Simulation summary

Crystal; Space group; System; Theory; Remark; Result
ScBiO3; P21/c; (001) surface, 3.8 Å film; HSE06; -; calculated electronic band gap 5.1 eV
hexagonal AlYCO (11-20) surface; No. 186; d_slab = 3.4 Å; N12-SX; -; calculated direct band gap 2.338 eV
CaRhAl11; P-1; neutral Al vacancy (next to 8 Al and 2 Rh), 26-atom cell; r²SCAN; -; "avg. 1NN radial relaxation around the defect (+ outward, − inward) -0.076 Å; displacement d_max of the most displaced host atom 0.194 Å"
UNI; -; ultrathin sheet; HSE06; -; largest atomic spin magnetic moment 1.563 μB
tetragonal Ti4CO; No. 109; -; HISS; -; D(E) averaged from about 0.4 eV below to about 0.4 eV above EF 0.329 states/eV per atom
orthorhombic SnZn5Ca5Li; No. 44; -; AM05; -; formation energy -0.2 eV atom⁻¹
WGeSi; P4mm; Al substituting for Si (next to 1 Ge, 4 Si and 5 W), 1 in 16; PET-OMat-S (machine-learned potential); -; substitution energy 0.2 eV
triclinic Mo2Sc2B3; No. 2; -; r²SCAN; -; calculated electronic band gap 0.0 eV
cubic Ca2NF (0 0 1) surface; No. 227; d_slab = 4.9 Å; PBEsol+D3(BJ); -; CBM depth below vacuum 0.4 eV
Li2CaI4; C2/m; (010) surface, 11.4 Å film; HISS+SOC; -; calculated direct band gap 4.546 eV
orthorhombic TlK2Br3 (0 1 0) surface; No. 71; d_slab = 16.3 Å; LDA; -; CBM depth below vacuum 2.3 eV
trigonal MoTi2CrN4; No. 156; -; r²SCAN; doubtful: the average over energy may be far from the value at the Fermi level itself, and can even change the other way; D(E) averaged from about 0.2 eV below to about 0.2 eV above EF 0.634 states/eV per atom
orthorhombic PdZr2Si2; No. 71; -; r²SCAN+SOC; doubtful: it includes the strain energy of another functional's geometry; formation energy -1.0 eV atom⁻¹
HfPt8; C2/m; -; GFN1-xTB (tight binding); -; cell volume per atom 18 Å3/atom
InAlAsSb; R3m; (11-20) surface, 10.8 Å film; PBEsol; -; specific surface energy 0.5 J m⁻²
NaCdAs; F-43m; (110) surface, 13.8 Å film; HISS; -; calculated electronic band gap 0.9 eV